Simulation summary

At the r2SCAN+rVV10 level, AuAgTeSe3 in P2_1/m, #11 shows an interband absorption onset energy of 0.67 eV, a percentage of solar radiation absorbed by an opaque slab of 54 %, a VLT (10 nm film) of 28 %, a hyperbolic window width of 0.00 eV and a mean interband ε″ (800–2500 nm) of 9.6. According to r²SCAN, Li2ZrAs2 in P-3m1 has an interband absorption onset energy of 0.61 eV, a percentage of solar radiation absorbed by an opaque slab of 58 %, a VLT (10 nm film) of 42 %, a hyperbolic window width of 0.00 eV and a mean interband ε″ (800–2500 nm) of 10. At the r²SCAN level, PdLa4S7 in C2/m, #12 shows an interband absorption onset energy of 0.45 eV, a percentage of solar radiation absorbed by an opaque slab of 75 %, a VLT (10 nm film) of 73 %, a hyperbolic window width of 0.00 eV and a mean interband ε″ (800–2500 nm) of 2.4. According to r2SCAN+rVV10, SnAg3Y3Se8 in R-3m, #166 has an interband absorption onset energy of 0.89 eV, a percentage of solar radiation absorbed by an opaque slab of 73 %, a VLT (10 nm film) of 67 %, a hyperbolic window width of 0.00 eV and a mean interband ε″ (800–2500 nm) of 0.89. At the r²SCAN level, Mg2BaLi2Ge2 in R-3m, #166 shows an interband absorption onset energy of 0.87 eV, a percentage of solar radiation absorbed by an opaque slab of 57 %, a VLT (10 nm film) of 28 %, a hyperbolic window width of 0.00 eV and a mean interband ε″ (800–2500 nm) of 5.5. According to r²SCAN, Rh3LaSi7 in R-3c, #167 has an interband absorption onset energy of 0.35 eV, a percentage of solar radiation absorbed by an opaque slab of 50 %, a VLT (10 nm film) of 20 %, a hyperbolic window width of 0.00 eV and a mean interband ε″ (800–2500 nm) of 19. At the r²SCAN level, PaRb2O4 in I4/mmm, #139 shows an interband absorption onset energy of 0.35 eV, a percentage of solar radiation absorbed by an opaque slab of 83 %, a VLT (10 nm film) of 77 %, a hyperbolic window width of 0.27 eV and a mean interband ε″ (800–2500 nm) of 1.8. According to r²SCAN, WLaN3 in P4mm, #99 has an interband absorption onset energy of 0.34 eV, a percentage of solar radiation absorbed by an opaque slab of 69 %, a VLT (10 nm film) of 60 %, a hyperbolic window width of 0.00 eV and a mean interband ε″ (800–2500 nm) of 4.2. According to r2SCAN+rVV10, ZrTeS in P63mc has an interband absorption onset energy of 0.47 eV, a percentage of solar radiation absorbed by an opaque slab of 59 %, a VLT (10 nm film) of 51 %, a hyperbolic window width of 0.00 eV and a mean interband ε″ (800–2500 nm) of 10. According to r²SCAN, CuPtAsS2 in Cmc21 has an interband absorption onset energy of 0.57 eV, a percentage of solar radiation absorbed by an opaque slab of 56 %, a VLT (10 nm film) of 31 %, a hyperbolic window width of 0.00 eV and a mean interband ε″ (800–2500 nm) of 12. At the r²SCAN level, BiKCsO3 in C2/c, #15 shows an interband absorption onset energy of 0.92 eV, a percentage of solar radiation absorbed by an opaque slab of 85 %, a VLT (10 nm film) of 95 %, a hyperbolic window width of 0.82 eV and a mean interband ε″ (800–2500 nm) of 0.60. At the r2SCAN+rVV10 level, PtMgSe2 in Immm, #71 shows an interband absorption onset energy of 1.09 eV, a percentage of solar radiation absorbed by an opaque slab of 67 %, a VLT (10 nm film) of 39 %, a hyperbolic window width of 0.00 eV and a mean interband ε″ (800–2500 nm) of 1.0.